First-principles data

compound & space group & theory & result \\
\hline
Sr3CaSiGeO8 & C2 & HSE06 & density 4.177 g/cm³; mean distance to the nearest neighbour 1.910 Å; lattice constant a 6.452 Å; lattice constant b 10.24 Å; lattice constant c 7.156 Å; β of the conventional cell 116.7 ° \\
LaCo2In2B & P4/mmm & r2SCAN & density 7.903 g/cm³; mean distance to the nearest neighbour 2.409 Å; lattice constant a 4.145 Å; lattice constant c 6.082 Å; mean distance from the In site to its 4 nearest neighbours 2.597 Å \\